First-principles data

Compound  System  Method  Remark  Energy of the transition state less that on the clean surface, both relative to the gas [eV]
HCOOH* → COOH* + H* step on iridium(111) carrying 2.5 preadsorbed N,N'-dimethylacetamidinate (Me-amd) ligands per nm²  1.61 nm² cell, Me-amd: N,N'-dimethylacetamidinate  r²SCAN+rVV10//rev-vdW-DF2  the same calculation in rev-vdW-DF2 missed its lab check on clean surfaces' barriers; it binds differently on the clean surface; the clean surface's cell may differ in width  -0.02
the reaction RuCl2(CO)3* → RuCl2(CO)2* + CO* on Ru(0001) precovered with 3.9 Cl per nm²  1.02 nm² cell  r²SCAN+rVV10//rev-vdW-DF2  the same calculation in rev-vdW-DF2 missed its lab check on clean surfaces' barriers; the saddle has no imaginary mode on a rigid slab; the layer rearranges into a higher form than its reference, and a lower one may exist  0.79
CCHC(a) → CHC(a) + C(a) on Rh(211) precovered with 19.7 × 10¹⁴ O atoms/cm²  1.07 nm² cell  rev-vdW-DF2  this method missed its lab check on clean surfaces' barriers; the surface itself rearranges; may include a further rebuilding of the surface  3.42
reaction MoH2Cp2* + H* → MoHCp2* + H2* on Mo(110) precovered with 11.4 H per nm²  1.75 nm² cell  optB88-vdW//rev-vdW-DF2  the same calculation in rev-vdW-DF2 missed its lab check on clean surfaces' barriers; the barrier may be far too high, as the path may not begin at the reactant's lowest pose; the clean surface was searched harder than the layer; the clean surface's cell may differ in width; the clean surface's value is doubtful  1.23